Computed values

[r2SCAN+rVV10] KYTiSnO6 (P21/c): magnetization M = 0.0 μB/atom
[r²SCAN] Be4BPS4 (R3m), (11-20) surface: VBM depth below vacuum = 5.4 eV
[r2SCAN+D4] C1 Th2 (R3̄m): heat of formation = -0.3 eV/atom
[HSE06] Cu2 O11 Ti5 (P1̄): calculated smallest direct gap = 2.31 eV